First-principles data

[r²SCAN+rVV10] lanthanum and tantalum co-doped tetragonal-phase HfO2 (P42/nmc), at 6.25% and 6.25% of cation sites, respectively, on a (001) polar-phase template at -2% epitaxial strain, in its own energetically favored orientation, one Hf28La2Ta2O64 quasirandom configuration (remark: the tetragonal cell is distorted, and is tetragonal only on average): mean Ta bond length = 1.958 Å